First-principles data

Formula & Space group & Case & Functional & Remark & Result \\
\hline
the reaction SiBr2Cl2* → SiBr2Cl* + Cl* on Mo/Si-terminated tetragonal MoSi2(110) & - & - & r²SCAN+rVV10//rev-vdW-DF2 & the same calculation in rev-vdW-DF2 missed its lab check; the barrier may be too low, as DFT didn't follow the whole path & activation barrier from the adsorbed reactant 0.37 eV; energy of the transition state relative to the gas-phase reactant -1.74 eV \\
otherwise unpassivated Si(001)-(2×1) & - & reaction H* + H* → H2(g) (recombinative desorption) at neighbouring atoms of two dimers in one row (Si-H and Ge-H), slab model with a 2.36 nm² lateral cell & rev-vdW-DF2//r²SCAN+rVV10 & not checked against measurements; the reference surface relaxed to a lower form & reaction energy (to the separated products) 1.00 eV; reaction energy (to the adsorbed products, before desorption) 0.94 eV; desorption energy of the gaseous product 0.07 eV \\
zinc blende GaN doped with 25% Lu on the cation sites & - & fully relaxed, single Ga36Lu12N48 SQS & HSE06 on r²SCAN+rVV10 geometries & this method missed its lab check & theoretical band gap (counting any defect levels) 3.19 eV \\
[CuF(H2O)5]⁺(aq) + F⁻(aq) ⇌ [CuF2(H2O)4](aq) + H2O & - & - & r²SCAN-D4/SMD//B3LYP-D4 with no outer waters & the same calculation in ωB97M-V/SMD missed its lab check; the method's mean absolute error on like measurements is 8.8 log units & log10 of the binding constant at 25 °C 14.2 \\
free-standing h-BN monolayer with one B vacancy and one P atom on its surface & - & translocation transition state & r²SCAN+rVV10 & - & net spin moment 0.00 μB \\
gas-phase oxidative addition of SiH2Cl2 to CuCl to form CuH(SiHCl2)Cl & - & - & PBE0-D3(BJ)//ωB97X-D3(BJ) & the same calculation in ωB97M-V missed its lab check on activation energies; part of the path wasn't followed, so the barrier may be higher & transition-state enthalpy at 298 K (relative to the separated reactants, triplet path) 222.3 kJ/mol \\
reaction dmap* → CH3N(CH3)CH2CH(CH2)O* + H* on Al-terminated θ-CuAl2(001) & - & dmap: 1-dimethylamino-2-propoxide & harmonic transition-state theory on RPBE//rev-vdW-DF2 & - & log10 of the forward rate constant in s⁻¹ (200 °C) -3.4; log10 of the forward rate constant in s⁻¹ (300 °C) -0.5; log10 of the forward rate constant in s⁻¹ (400 °C) 1.5 \\
Ni2Si & Pnma & V_Ni–H complex, lowest-energy Ni site & PBEsol on rescaled r²SCAN geometries & not checked against measurements; includes the vacancy's move to another kind of site & log10 of the vacancies per host atom needed to trap half of the H (100 °C) -4.5; log10 of the vacancies per host atom needed to trap half of the H (400 °C) -2.8; log10 of the vacancies per host atom needed to trap half of the H (800 °C) -1.9 \\